When Ge at the Σ13 (320)[001] symmetric tilt grain boundary in fcc Cu (solute coverage of one atom per 0.69 nm²) is calculated with RPBE (remark: only its sign in r2SCAN was checked against measurements), the solute-induced change in the work of separation per solute atom in the Rice-Wang model, lowest-energy site on either fracture surface (negative = embrittling) is -0.54 eV.
When Zr at the Σ19 (116)[1-10] symmetric tilt grain boundary in bcc Mo (one solute atom per 0.61 nm²) is calculated with PBEsol (remark: only its sign in r2SCAN was checked against measurements), the solute-induced change in the work of separation per solute atom in the Rice-Wang model, lowest-energy site on either fracture surface (negative = embrittling) is 0.17 eV.